Computed values

Crystal, System, Method, Remark, "Mo 3d5/2 BE (vs. EF, one-point calibration to experiment) [eV]", Mo 3d5/2 binding energy shift relative to the substrate peak [eV]
O(2×1)/Mo(110) with threefold-hollow adsorption at θ_O = 0.5, "surface Mo atom (bonded to O and 10 Mo, and to N of the adsorbate; 1.1 Å below the adsorbate-free surface's top heavy atom) beside the adsorbed product of the step NH3 → NH2* + H* (NH3 dissociates at a bond to H), adsorption density 0.89 nm⁻²", RPBE ΔSCF on r2SCAN+rVV10 geometries, the product may have lower forms, 228.10, 0.21